DFT-r2SCAN predicts that an O atom (bonded to 1 In and 3 Zn; 3.30 Å from the defect) at interstitial H (charge -1; as a hydroxyl; nearest metals Zn at 2.5 Å, Zn at 2.6 Å, Zn at 2.6 Å, Ga at 2.7 Å and In at 2.7 Å) in amorphous In-Ga-Zn oxide (In:Ga:Zn = 2:1:3) (remark: such values missed their lab check; a learned potential made the glass; it may ionize in a larger cell; metals trap two of the electrons, and in HSE06 such forms are almost never as stable as charge +1; the sign means little, as η is near 1) has a ¹⁷O quadrupolar coupling constant C_Q of -2.08 MHz and an asymmetry η_Q of the quadrupole coupling tensor of 0.98.

RPBE//r²SCAN+rVV10 gives the etch reaction MnCl2(s) + en(g) → MnCl2(en)(g) (en = ethylenediamine) of MnCl2 bulk (R-3m) (remark: only r2SCAN+rVV10 has a lab check's verdict) an overall ΔE per removed atom of -0.45 eV.

r²SCAN on r²SCAN+rVV10 geometries gives an O atom (in ClHO2V; bonded to V) of the adsorbed product of the step O-VOCl2* + H2O → O-VOCl(OH)* + HCl (earlier: VOCl3 binds at O-H and loses Cl as HCl) on α-cristobalite SiO2(101) with 4.9 single silanols per nm² (coverage 0.61 per nm²) (remark: the product may have lower forms) an atoms-in-molecules (AIM) charge on O in the ground state of -0.73 e, a Bader atomic charge q(O) in the core-hole final state, hole charge counted of -0.46 e and a gain in QTAIM electron population of the adsorbate due to the core hole (exaggerates the charge transfer) of 0.27.

DFT-r2SCAN predicts that Cd incorporated on the Au sublattice in AuAl2 (#225) has a partial charge on cadmium from Bader analysis of -2.36 e, an atomic magnetic moment of cadmium of 0 Bohr magnetons, a relaxation volume ΔV_rel of 5.8 Å3 and a minimum Cd-Al distance of 2.69 angstrom.

DFT-r2SCAN predicts that Cl on O's site in amorphous Ga-Zn oxide (Ga:Zn = 5:1) (at an O site originally bonded to Ga at 1.85 Å, Ga at 1.85 Å, Ga at 1.89 Å) (remark: a learned potential made the glass; not checked against measurements; one site in one model; a lower form of another sort isn't counted) has a reaction energy for filling the oxygen vacancy with ½Cl2 (charge state 0 → +1, Fermi level at the CBM, negative if favorable) of -0.59 eV and a reaction energy for filling the oxygen vacancy with ½Cl2 (charge state +2 → +1, Fermi level at the CBM, negative if favorable) of -0.44 eV.

rev-vdW-DF2 predicts that SiH3N(CH3)2 adsorbed on the PF3-precovered (2.6 nm⁻²), Ni/Si-terminated NiSi(111) surface (A = 1.16 nm²) (remark: the layer rearranges into a higher form than its reference, and a lower one may exist; an adsorbed state may be short-lived) has a maximum Si-H bond length within the adsorbate of 1.75 angstrom.

PBEsol on HSE06 geometries predicts that Ga on Ge's site next to S on Ge's site in diamond-cubic Ge (Fd-3m) (at the measured lattice, charge 0, spin 1/2, about C3v symmetry, nucleus: S with 3 Ge at 2.48 to 2.49 Å and 1 Ga at 2.52 Å, part of the defect, 2.48 Å from the atom with the most spin) (remark: the cell is far too small for this state; sensitive to the k-mesh; the isotropic part lacks core polarization) has an isotropic ³³S hyperfine constant of 154 MHz and an anisotropic ³³S hyperfine parameter b (A∥ = a + 2b) of 2.24 MHz.

ωB97M-V/SMD//B3LYP-D4 gives the second intermediate in the aqueous cleavage of the Ge-O bond of Ge(OH)3-OSiH3 (a cluster model of SiGe's oxide) by OH⁻ (4 further explicit waters, etchant at 1 mol/L, associative path; at this point: adduct) a Ge–O(leaving group) Wiberg bond index of 0.52, an intrinsic atomic orbital partial charge on the central germanium atom of 1.71 e and an IAO partial charge of the leaving oxygen atom of -1.00 e.

RPBE//r²SCAN+rVV10 gives the etch step (*N)SiF3 + HCl(g) → *NH + SiClF3(g) (HCl breaking the last Si-N back bond; once the site has reacted with 2 HF) on (0001) surface of β-Si3N4 terminated by OH (6.0 nm⁻²) and NH (6.0 nm⁻²) (in-plane cell area of 1.50 nm²) (remark: r2SCAN+rVV10 missed its lab check on barriers; a higher saddle may lie on the way; a proton is already shared or passed in the adsorbed state; other bonds change too; the reference surface relaxed to a lower form; the surface is metastable, as it has a lower form) a barrier height ΔE‡ above the adsorbed pre-reaction complex of 1.40 eV.

DFT-HSE06 gives the C vacancy (V_C) near the Al2O3/4H-SiC(0001) interface (in 4H-SiC, 1.4 Å from Si-face Al2O3/4H-SiC(0001) interface 1, site coordinated by 4 Si) (remark: one site in one model; the defect moves or rebonds away from this site; this method missed its lab check) an isotropic part of the 29Si hyperfine tensor at the atom with the largest spin, charge state +3 of -598.9 MHz.

DD-r²SCAN predicts that Tc incorporated on the Al sublattice in α-Al2O3 (#167) (lowest-energy structure taken separately for each charge) (remark: not checked against measurements) has a (+1/0) donor level above the valence band of 5.04 eV, a pressure coefficient of the energy separation from the VBM up to the (+1/0) level of 5 meV/GPa and a ∂(E_CBM − ε(+1/0))/∂P of 46 meV/GPa.

r²SCAN+rVV10 gives a bilayer of ZrSSe (S-Zr-Se from the bottom) on ZrSe2 in AbC BcA stacking (sites lettered from the bottom, anions in capitals, strained to a common lattice) (remark: not checked against measurements) a VB edge position at Γ relative to E_vac on the upper side of -6.035 eV, a layer-projected weight of the valence band maximum (VBM) on layer 1 from the bottom of 99 %, a layer-projected weight of the valence band maximum (VBM) on layer 2 from the bottom of 1 %, a conduction band minimum at M relative to the top vacuum level of -5.382 eV, a proportion of the conduction-band-edge state localised in layer 1 from the bottom of 72 % and a proportion of the conduction-band-edge state localised in layer 2 from the bottom of 28 %.

ωB97M-V/SMD//B3LYP-D4 predicts that TS2 for Sc–O cleavage in ScF2(H2O)-OSc(OH)2(H2O) (Sc2O3 cluster model) by F⁻ in water (3 further explicit waters, etchant at 1 mol/L, a path on which the metal first binds the new group; at this point: 2 H transfers) has a Sc–O(leaving group) Wiberg bond index of 0.26, an intrinsic atomic orbital partial charge on the central scandium atom of 1.43 e and an IAO partial charge of the leaving oxygen atom of -0.77 e.

DFT-r2SCAN gives an O atom (bonded to 2 In and 1 Ga; 3.27 Å from the defect) at interstitial H (charge +1; as a hydroxyl; nearest metals In at 2.5 Å, In at 2.5 Å, In at 2.8 Å, In at 3.0 Å and In at 3.1 Å) in amorphous indium gallium oxide with an atomic In:Ga ratio of 2:1 (remark: such values missed their lab check; a learned potential made the glass) a ¹⁷O quadrupolar coupling constant C_Q of 3.02 MHz and an asymmetry η_Q of the quadrupole coupling tensor of 0.32.

optB88-vdW//rev-vdW-DF2 gives the surface reaction CH3CH2I* → CH3CHI* + H* over Ru(0001) at a Me-amd coverage of 3.1 per nm² (1.59 nm² cell, Me-amd: N,N'-dimethylacetamidinate) (remark: the same calculation in rev-vdW-DF2 missed its lab check on clean surfaces' barriers; the barrier may be too high, as the path starts above the reactants' lowest state; the clean surface's cell may differ in width; the clean surface's value is doubtful; further bonds break past the saddle) a transition-state energy relative to that on the clean surface, both referenced to the gas phase of 2.34 eV.

DFT-PBEsol predicts that diffusion of the pair of substitutional Al and a vacancy on Ti sites along the Σ5 (210)[001] symmetric tilt grain boundary in rock-salt TiN (remark: not checked against measurements) has a migration energy along [001] of 3.61 eV, a migration energy along [1-20] of 3.66 eV, a minimum migration barrier over directions, relative to the bulk value of -0.33 eV and a migration barrier in the easiest direction minus the bulk's, plus the segregation energy of -0.91 eV.

optB86b-vdW gives a bilayer of HfSSe (S-Hf-Se from the bottom) on GaSe sliding from AbbA BcA to AbbA CaB stacking (stacking notation starts at the bottom, capitals mark anions, common in-plane lattice imposed on the layers) (remark: not checked against measurements) a lattice parameter of 3.720 angstrom, a change in the electrostatic potential step (top vacuum minus bottom vacuum) of 43.2 mV and a switchable 2D polarisation (half the magnitude of the change in vertical dipole per unit area) of 0.191 pC/m.

PBEsol on HSE06 geometries predicts that Hg incorporated on the Hf sublattice in monoclinic HfO2 (#14) (charge -3, spin 1/2, about C1 symmetry, nucleus: O with 3 Hf at 2.06 to 2.12 Å, 2.39 Å from the atom with the most spin) (remark: this charge is never the stable one) has an isotropic hyperfine interaction with the oxygen-17 nucleus of -85.0 MHz, an A_dip(¹⁷O) (A∥ = A_iso + 2A_dip) of -6.80 MHz, an oxygen-17 quadrupole coupling constant (QCC) of 0.39 MHz and a Voronoi spin population of the atom of 0.070 electrons.

LAK on r²SCAN geometries predicts that an O atom (bonded to 2 In, 1 Ga and 1 Zn; to 1 In, 1 Ga and 1 Zn without the defect; 3.27 Å from the defect) at an O vacancy (charge 0; the missing O was bonded to 2 In and 2 Zn; nearest metals Zn at 1.6 Å, Zn at 1.7 Å, In at 2.0 Å, In at 2.3 Å and Ga at 3.3 Å) in amorphous In-Ga-Zn oxide (In:Ga:Zn = 5:1:3) (remark: such values missed their lab check; a learned potential made the glass; the structure isn't a minimum in HSE06; the sign means little, as η is near 1) has a ¹⁷O quadrupolar coupling constant C_Q of 2.55 MHz.

HSE06 on r²SCAN geometries gives Si3Ge:Mn (P-4m2, [Mn] = 7.5×10²⁰ cm⁻³, 6.25% of Ge sites) (non-SOC calculation, ordered alloy host at its undoped r2SCAN lattice constants, periodic neutral impurity array) (remark: not checked against measurements; its carriers are neither clearly free nor bound; the valence band edge is ill-defined) a shift of the lowest majority-spin VBM-derived level upon doping of -0.402 eV, a majority-spin spectral weight of the lowest VBM sublevel of 52 %, a change in energy with doping of the next-to-lowest level split from the top of the valence band, for majority spin of 0.820 eV and a VBM spectral weight in the second lowest of its split levels (majority spin) of 44 %.

optB86b-vdW on r²SCAN geometries predicts that Os incorporated on the Ta sublattice in TaN (#187) (rich limits from the elemental reference phases or the onset of spontaneous vacancy formation, neglecting secondary compound phases) (remark: not checked against measurements) has a solution energy of Os under Ta-rich conditions, relative to bulk Os of 4.74 eV and a solution energy of Os under N-rich conditions, relative to bulk Os of 2.07 eV.

r²SCAN + T-matrix and Boltzmann transport predicts that W incorporated on the B sublattice in zinc-blende BP (charge-neutral paramagnetic centers with 1 unpaired electron, N_def = 1×10^20 cm^-3) (remark: this method missed its lab check; leaves out scattering by the defect's spin or reorientation; rough, as its electronic state depends on the k-points; the force constants are rough; sensitive to a small gap between the defect's levels) has an average rate of phonon scattering by defects at 1.5 THz from bond-stiffness changes alone of 0.23 ns⁻¹, an average rate of phonon scattering by defects at 2 THz from bond-stiffness changes alone of 0.72 ns⁻¹, an average rate of phonon scattering by defects at 3 THz from bond-stiffness changes alone of 3.7 ns⁻¹, an average rate of phonon scattering by defects at 4 THz from bond-stiffness changes alone of 12 ns⁻¹, an average rate of phonon scattering by defects at 6 THz from bond-stiffness changes alone of 160 ns⁻¹ and an average rate of phonon scattering by defects at 8 THz from bond-stiffness changes alone of 190 ns⁻¹.

r²SCAN + one-dimensional multiphonon theory with HSE06 coupling gives Tc incorporated on the Sn sublattice in rutile SnO2 (#136) (net spin moment: 2 μB for charge +1, 3 μB for charge 0) (remark: depends on where the coupling is taken; such values missed their lab check badly, and real capture can be far faster) a direct multiphonon hole capture cross-section at 300 K, charge state 0 of 1.3e-18 cm².

LDA on rescaled PBEsol geometries predicts that a foreign Ru atom on the (111) crystal face of Rh (#225) (unreconstructed vicinal (332), close-packed B-type steps (triangular microfacet), terrace width 12.3 Å, one Ru per 8.0 Å of step length, Ru adatom at an hcp terrace site) has an atomic magnetic moment of ruthenium of 0.0 Bohr magnetons.

DFT-r2SCAN gives a Si dangling bond back-bonded to three O atoms near the Si(001)/SiO2 interface, model 3 (3.6 Å into the amorphous SiO2 from interface 2, total charge 0, reaction: Si• + H2O → Si-OH + H) (remark: one path at one site in one model; the bonds that change differ from those named; the products have a lower arrangement; not checked against measurements) a reverse energy barrier of 0.69 eV.

DFT-r2SCAN gives a •In≡P2O dangling bond with an added Cl, near the HfO2/InP(001) interface with In termination (1.0 Å deep in InP, measured from interface 2, its cation-terminated (001) bottom face adjoining HfO2) (remark: one site in one model; shallow levels aren't counted; a lower structure may be missing; the passivant also bonds to other atoms) a charge state with minimum formation energy at the InP VBM of 2 e and a q(E_F = E_CBM), InP of 0.00 e.

HSE06 on r²SCAN geometries gives a Zn atom (bonded to 4 O; 3.59 Å from the defect) at interstitial H (charge +1; as a hydroxyl; nearest metals Ga at 2.4 Å, Zn at 2.6 Å, Ga at 2.7 Å, Ga at 2.9 Å and Zn at 3.0 Å) in a-In–Ga–Zn–O with cation ratio In:Ga:Zn = 1:3:2 (remark: such values missed their lab check; a learned potential made the glass) a ⁶⁷Zn quadrupole coupling constant (C_Q) of -24.4 MHz.

RPBE gives a rhenium adatom on copper (100) (remark: the same calculation in r2SCAN+rVV10 missed its lab check on metal adatoms; functionals disagree on its spin) an E_ads (vs. isolated atom, negative = bound) of -2.683 eV.

LAK on r²SCAN geometries gives Zn2SnO4 (P4122) with 12.5% of the Zn sites occupied by Mo (3.1×10²¹ cm⁻³) (neutral dopants periodically arranged on sites with 6-fold oxygen coordination, undoped lattice constants from r2SCAN, SOC omitted) (remark: not checked against measurements) a total magnetic moment per dopant of 3 Bohr magnetons, a μ(Mo) of 2.52 Bohr magnetons and a local magnetic moment on the neighbors of Mo of 0.16 Bohr magnetons.

DFT-PBEsol predicts that polar o-Hf0.5Zr0.5O2 co-doped on the cation sublattice with Ba (3.12%) and W (3.12%) (stress-free, Hf15Zr15BaWO64 SQS supercell, one configuration) (remark: not checked against measurements) has a one third of the trace of the optical dielectric tensor of 5.40.

r²SCAN+rVV10 gives a polar orthorhombic Hf0.5Zr0.5O2(111) thin film (space group Pca2_1) with platinum (111) top and bottom electrodes shorted together (6 cation planes thick, ordered alloy, fcc Pt strained to fit the film, abrupt single-domain model, polarization counted from cubic fluorite, with Al in place of all the outermost cations and 1/2 O removed for each outermost cation at its top interface, polarized toward the top interface, at the interface that the polarization points away from) (remark: not checked against measurements; an electrode reconstructed) a 2D density of Zr(film)···Pt(electrode) close contacts of 11.0 per nm², a d_min(Zr_film–Pt_electrode) of 3.15 angstrom and a mean interfacial bond length between film Zr and electrode Pt of 3.43 angstrom.

LAK on r²SCAN geometries gives a Zn atom (bonded to 4 O; 3.40 Å from the defect) at interstitial H (charge -1; as H on metal; nearest metals Zn at 1.7 Å, Ga at 1.8 Å, Zn at 2.2 Å, Zn at 3.0 Å and Zn at 3.1 Å) in amorphous gallium zinc oxide with an atomic Ga:Zn ratio of 1:5 (remark: such values missed their lab check; a learned potential made the glass; usually not the lowest form at this charge) a ⁶⁷Zn quadrupole coupling constant (C_Q) of 27.5 MHz.